DFT results

B1 AlN by GGA-PBEsol → calculated band gap 4.58 eV [experiment: AlN (2H wurtzite, P63mc): band gap = 6.3 eV (direct)]
tetragonal intermetallic NbW$_8$ (I4/mmm) by GFN1-xTB (tight binding) → volume 16.8 Å³/atom
GeH3BCl5PSn (P21/m), at 1 GPa by HSE06+D3(BJ) → electron effective mass 1.01 m_e
Sn6H16O4P2 (P-1) by vdW-DF3-opt1 → calculated smallest direct gap 2.111 eV